TASK run on interstitial N near the a-Al2O3/a-InGaZn4O7 interface, 1.7 Å from interface 1 on the a-InGaZn4O7 side, q = +3: 1 Al + 2 O neighbours, q = -1: 1 O + 3 Zn neighbours (remark: one site in one model; a metastable level in HSE06; the glass itself may hold the carrier; not converged with the cell's size; its depth differs with its charge; the same calculation in HSE06 missed its lab check) finished: (+2/+1) charge transition level above the VBM of amorphous InGaZn4O7 = 2.01 eV
DFT (r2SCAN) run on interstitial O near the interface of amorphous HfO2 on amorphous InGaZn4O7, 0.1 Å into the amorphous HfO2 from interface 2, bonded to 1 O at charge +2, bonded to 2 Hf + 1 In at charge -2 (remark: one site in one model; a metastable level in HSE06; the glass itself may hold the carrier; the defect moves or rebonds away from this site; not converged with the cell's size; the same calculation in HSE06 missed its lab check) finished: (+1/-2) charge transition level above the VBM of amorphous InGaZn4O7 = 0.78 eV